[SevenNet-l3i5 (machine-learned potential)] SrCa3Cu4 (space group P3m1), (11-20) surface, 4.2 Å thick layer: specific surface energy = 0.53 J m-2
[DFT-r2SCAN] LaCr2P2 (space group I4/mmm), (101) surface, 7.1 Å film (remark: doubtful): specific surface energy = 1.21 J m-2